SnNi₃Pt₄ (I4/mmm), spins alternating (100) planes / GGA-PBEsol / magnetic moment: 0.00 μB per atom
Al₂CoPd₆ (Fmmm) / r²SCAN / magnetic moment: 0.28 μB per atom